Calculated properties

compound & space group & theory & mass per unit volume [g/cm³] & mean nearest-neighbour (NN) spacing [angstrom] & a [angstrom] & lattice constant c [angstrom] & As-site bond length averaged over the 4 nearest neighbours [angstrom] \\
\hline
In2GaAl2As5 & R3m & r²SCAN & 4.830 & 2.489 & 4.132 & 50.76 & 2.535 \\